Compound; Case; Functional; Remark; Net s spin on the atom (in its PAW sphere) [electrons]; Net p spin on the atom (in its PAW sphere) [electrons]
low-density a-InGaZnO₄ (ρ = 5.53 g/cm³); "O atom (neighbours In at 2.04 Å (which has 5 O), In at 2.10 Å (5 O), In at 2.15 Å (6 O); 3.01 Å from the defect) at an O vacancy holding one H (charge 0; as H on metal; the missing O was bonded to 1 In and 2 Zn; nearest metals Zn at 1.3 Å, Zn at 2.1 Å, In at 2.1 Å, Ga at 3.1 Å and Zn at 3.7 Å)"; HSE06 on r²SCAN geometries; "a learned potential made the glass; it may ionize in a larger cell; this form is never the stable one in HSE06"; 0.007; 0.072